Calculated properties

Nb segregant at the N-terminated Mo(110)/TiN(111) coincidence interface, substitutional at the most loosely packed Mo site, 0.98 nm² per solute, 14:13 supercell matching, rotation 0.8°, in-plane strain in TiN of 0.2% and -2.7% / r²SCAN (remark: not checked against measurements; an idealized interface, with no sites tried inside the TiN) / segregation energy from a substitutional site in bulk Mo (negative if bound): 0.02 eV
Ru impurity at the bcc-Mo Σ19(116)[1-10] STGB, 0.61 nm² per solute atom / r²SCAN (remark: this method missed its lab check) / segregation energy from a substitutional site in bulk Mo (negative if bound) (most stable site): -1.17 eV
Si at the coincidence interface of Mo(110) with Si-terminated 3C-SiC(111), one solute atom per 0.84 nm², matched at 6:5 surface cells, rotated by 19.5°, SiC strained by 2.3% and 0.2% / GGA-PBEsol (remark: not checked against measurements; an idealized interface, with no sites tried inside the SiC) / segregation energy from a substitutional site in bulk Mo (negative if bound) (most stable site): -0.44 eV